DFT results

r²SCAN predicts that the strontium hafnium tin oxide Sr$_2$HfSnO$_6$ [Fm$\bar{3}$m] has an atomic volume of 13.7 A^3/atom. PBE+D3(BJ) predicts that MgZnSSe [P3m1] (remark: without LO-TO splitting) has an ω$_{max}$(Γ) of 365 1/cm. r²SCAN gives the barium yttrium protactinium oxide Ba$_2$YPaO$_6$ [Fm$\bar{3}$m] (2.5 GPa) a theoretical bandgap energy of 3.95 eV. rev-vdW-DF2 gives ZnSnO2 [P4mm] a theoretical bandgap energy of 1.51 eV. GGA-PBEsol predicts that SiO$_2$ [C2/c] ((010)-plane biaxial strain: -1.6%) has a CBM effective mass of 0.53 m₀. Measurements on SiO2 (amorphous) find an electron mass of 0.5 m_e (film, tunnelling effective mass, thermally grown thin oxide, Fowler-Nordheim tunnelling). optB88-vdW gives the tantalum arsenide TaAs [I4$_1$md] a bulk modulus B of 170 GPa. GGA-PBEsol predicts that the molybdenum scandium nitride Mo$_3$ScN [Pm$\bar{3}$m] (1.5 GPa) has a cell length a of 4.142 angstrom, a crystallographic density D$_x$ of 8.104 g/cm^3, a ⟨d$_{NN}$⟩ of 2.243 angstrom and a mean bond length between the Mo site and its 2 nearest neighbours of 2.071 angstrom. GGA-PBE gives ZnSnPSb [Pmm2] a cell length a of 4.263 angstrom, a cell length b of 4.277 angstrom, a length of lattice vector c of 6.045 angstrom, a crystallographic density D$_x$ of 5.074 g/cm^3 and a ⟨d$_{NN}$⟩ of 2.531 angstrom. GGA-PBEsol gives Ba3HfTi2O9 [Amm2] (+2.4% uniaxial strain along [001], other dimensions held) a theoretical bandgap energy of 2.64 eV. r²SCAN gives the zirconium hafnium oxide ZrHfO$_4$ [P4/mmm] (with the lattice vectors of ZrTiO$_4$) a CBM effective mass of 0.82 m₀. PET-OMat-S (machine-learned potential) predicts that Hf$_6$BSnSi [P$\bar{6}$] has a wavenumber of the lowest-lying optical phonon at the Brillouin zone centre (negative if imaginary) of 86.04 1/cm. MACE-MPA-0 (machine-learned potential) predicts that NiCu$_2$Al intermetallic [R3m] (remark: without LO-TO splitting) has an ω$_{max}$(Γ) of 318 1/cm.